compound  space group  theory  energy at which optical absorption first reaches 10 per micrometre [eV]  reflectivity at 589 nm [%]  index of refraction at 589 nm  extinction coefficient κ (λ = 589 nm)  index of refraction at 193 nm  extinction coefficient κ (λ = 193 nm)
trigonal MgGa2SnO6  P-3m1  r2SCAN+D3(BJ)  4.746  11.24  2.003  0.093  2.009  0.429